{"compound": "SbGa3N2P2", "space_group": "P3m1", "method": "MACE-MPA-0 (machine-learned potential)", "Voigt–Reuss–Hill shear modulus [GPa]": 17.18, "Young's modulus (Voigt–Reuss–Hill average) [GPa]": 47.81, "elastic tensor component C11 [GPa]": 115.0, "elastic tensor component C12 [GPa]": 64.19, "elastic tensor component C13 [GPa]": 46.39, "elastic tensor component C33 [GPa]": 116.2}
{"compound": "Mo2W6Nb3", "space_group": "C2/m", "method": "PET-OMat-S (machine-learned potential)", "Voigt–Reuss–Hill shear modulus [GPa]": 98.70, "Young's modulus (Voigt–Reuss–Hill average) [GPa]": 262.1, "VRH Poisson's ratio": 0.328, "longitudinal sound velocity v_l (polycrystalline) [km/s]": 5.185, "aggregate shear-wave velocity V_S [km/s]": 2.625, "θ_D from elastic constants [K]": 343.5}
{"compound": "SnGaAgSe4", "space_group": "Imma", "method": "PET-OMat-S (machine-learned potential)", "Voigt–Reuss–Hill shear modulus [GPa]": 16.17, "Young's modulus (Voigt–Reuss–Hill average) [GPa]": 44.07, "VRH Poisson's ratio": 0.362, "longitudinal sound velocity v_l (polycrystalline) [km/s]": 3.614, "aggregate shear-wave velocity V_S [km/s]": 1.680, "θ_D from elastic constants [K]": 191.8}
{"compound": "Al5Ni3", "space_group": "Cmmm", "method": "SevenNet-0 (machine-learned potential)", "Voigt–Reuss–Hill shear modulus [GPa]": 32.03, "Young's modulus (Voigt–Reuss–Hill average) [GPa]": 89.37, "highest zone-center phonon frequency of the computed cell [1/cm]": 370.3, "VRH Poisson's ratio": 0.395, "longitudinal sound velocity v_l (polycrystalline) [km/s]": 6.083, "aggregate shear-wave velocity V_S [km/s]": 2.535}
{"compound": "B2AsBi", "space_group": "R3m", "system": "keeping the B2AsSb lattice", "method": "r2SCAN", "Voigt–Reuss–Hill shear modulus [GPa]": 97.05, "Young's modulus (Voigt–Reuss–Hill average) [GPa]": 236.2, "elastic tensor component C11 [GPa]": 275.4, "elastic tensor component C12 [GPa]": 72.04, "elastic tensor component C13 [GPa]": 59.78}
{"compound": "IrMnHfGe", "space_group": "F-43m", "system": "keeping the TiMnIrGe lattice", "method": "LDA", "Voigt–Reuss–Hill shear modulus [GPa]": 124.8, "Young's modulus (Voigt–Reuss–Hill average) [GPa]": 335.9, "elastic tensor component C11 [GPa]": 539.3, "elastic tensor component C12 [GPa]": 274.6, "elastic tensor component C44 [GPa]": 120.0}
{"compound": "AlGa3Se3S", "space_group": "P3m1", "method": "PET-MAD-S 1.6+D3(BJ) (machine-learned potential)", "Voigt–Reuss–Hill shear modulus [GPa]": 21.12, "Young's modulus (Voigt–Reuss–Hill average) [GPa]": 52.87, "elastic tensor component C11 [GPa]": 105.0, "elastic tensor component C12 [GPa]": 29.12, "elastic tensor component C13 [GPa]": 10.45, "elastic tensor component C33 [GPa]": 44.29}
{"compound": "Ni9ZnIn2", "space_group": "P4/mmm", "method": "PET-OMat-S (machine-learned potential)", "Voigt–Reuss–Hill shear modulus [GPa]": 59.96, "Young's modulus (Voigt–Reuss–Hill average) [GPa]": 160.1, "elastic tensor component C11 [GPa]": 207.7, "elastic tensor component C12 [GPa]": 135.6, "elastic tensor component C13 [GPa]": 142.1, "elastic tensor component C33 [GPa]": 197.2}
{"compound": "TlSbSe2", "space_group": "R-3m", "method": "PBEsol", "Voigt–Reuss–Hill shear modulus [GPa]": 23.98, "Young's modulus (Voigt–Reuss–Hill average) [GPa]": 60.96, "elastic tensor component C11 [GPa]": 82.21, "elastic tensor component C12 [GPa]": 22.69, "elastic tensor component C13 [GPa]": 33.32, "elastic tensor component C33 [GPa]": 58.21}
{"compound": "Sc4PtNi2In", "space_group": "R-3m", "method": "MACE-MPA-0 (machine-learned potential)", "Voigt–Reuss–Hill shear modulus [GPa]": 31.24, "Young's modulus (Voigt–Reuss–Hill average) [GPa]": 84.22, "elastic tensor component C11 [GPa]": 147.3, "elastic tensor component C12 [GPa]": 71.41, "elastic tensor component C13 [GPa]": 62.59, "elastic tensor component C33 [GPa]": 143.2}
{"compound": "PuTe", "space_group": "Pm-3m", "method": "r2SCAN", "remark": "doubtful", "Voigt–Reuss–Hill shear modulus [GPa]": 31.93, "Young's modulus (Voigt–Reuss–Hill average) [GPa]": 81.66, "elastic tensor component C11 [GPa]": 97.50, "elastic tensor component C12 [GPa]": 43.42, "elastic tensor component C44 [GPa]": 35.69, "VRH Poisson's ratio": 0.279}
{"compound": "AgSr2LiO4", "space_group": "P4/mmm", "method": "PBEsol", "Voigt–Reuss–Hill shear modulus [GPa]": 50.55, "Young's modulus (Voigt–Reuss–Hill average) [GPa]": 128.8, "elastic tensor component C11 [GPa]": 238.4, "elastic tensor component C12 [GPa]": 50.69, "elastic tensor component C13 [GPa]": 32.36}
{"compound": "Cu5Pt", "space_group": "P2/m", "method": "MACE-MPA-0 (machine-learned potential)", "Voigt–Reuss–Hill shear modulus [GPa]": 54.11, "Young's modulus (Voigt–Reuss–Hill average) [GPa]": 144.8, "VRH Poisson's ratio": 0.338, "longitudinal sound velocity v_l (polycrystalline) [km/s]": 4.459, "aggregate shear-wave velocity V_S [km/s]": 2.206, "θ_D from elastic constants [K]": 315.4}
{"compound": "Fe4CrV5", "space_group": "P4/mmm", "method": "PBEsol", "remark": "doubtful", "Voigt–Reuss–Hill shear modulus [GPa]": 77.83, "Young's modulus (Voigt–Reuss–Hill average) [GPa]": 210.9, "elastic tensor component C11 [GPa]": 352.2, "elastic tensor component C12 [GPa]": 184.0, "elastic tensor component C13 [GPa]": 193.1, "elastic tensor component C33 [GPa]": 336.4}
{"compound": "NbV4Ir", "space_group": "F-43m", "method": "PET-OMat-S (machine-learned potential)", "Voigt–Reuss–Hill shear modulus [GPa]": 69.33, "Young's modulus (Voigt–Reuss–Hill average) [GPa]": 186.5, "elastic tensor component C11 [GPa]": 284.3, "elastic tensor component C12 [GPa]": 158.1, "elastic tensor component C44 [GPa]": 73.83, "VRH Poisson's ratio": 0.345}
{"compound": "FeMgRbCsH6", "space_group": "P3m1", "method": "PET-OMat-S (machine-learned potential)", "Voigt–Reuss–Hill shear modulus [GPa]": 10.82, "Young's modulus (Voigt–Reuss–Hill average) [GPa]": 27.63, "elastic tensor component C11 [GPa]": 33.44, "elastic tensor component C12 [GPa]": 14.60, "elastic tensor component C13 [GPa]": -2.21, "elastic tensor component C33 [GPa]": 111.0}